{"formula": "Cs2WSe4 (cesium tungsten selenide)", "sg": "Pnma, orthorhombic", "xc": "DD-r2SCANH with spin-orbit coupling", "calculated VBM–CBM gap [eV]": 2.96}
{"formula": "Ni5Se8 (nickel selenide)", "sg": "F-43m, cubic", "xc": "r2SCAN+rVV10", "calculated VBM–CBM gap [eV]": 0.00}